Calculated properties

With r2SCAN, we obtain for SrCaPt2Ga2 [P-3m1] an enthalpy of formation of -0.92 eV atom⁻¹.
With r2SCAN+rVV10, we obtain for Tl2Tm2PaSe6 [C2/m] an enthalpy of formation of -1.58 eV atom⁻¹.
Calculations on CsCeCdS3 [Cmcm] with r2SCAN+rVV10 yield an enthalpy of formation of -1.68 eV atom⁻¹.
With r2SCAN+rVV10, we obtain for KCaBiBr6 [P-31c] an enthalpy of formation of -1.58 eV atom⁻¹.